First-principles data

[r2SCAN] cubic O₃SrV: elongation of the crystal's equilibrium form = 1, flatness of the equilibrium crystal shape = 1, percentage area of the main crystallographic form in the equilibrium habit = 100 %, ⟨γ⟩_Wulff = 1.02 J m-2, energy of formation of a 5 nm nanocrystal = -2.946 eV per atom, sphericity Ψ of the equilibrium particle shape = 0.95
[r2SCAN+U, at the ground state's structure] sodium yttrium iodide NaYI₄ (P2/c): predicted Ce³⁺ 5d level position below the host CBM = 0.82 eV
[r2SCAN, against HSE06's band edges] wurtzite-derived N₄WZn₃, point defect Ti_W: donor level below the CBM = 2.86 eV, acceptor CTL w.r.t. VBM = 0.98 eV, deepest defect level measured from the nearest band edge = 0.98 eV
[rev-vdW-DF2] PbSe₄₈Si₂₃ (C2): formation energy = -0.35 eV per atom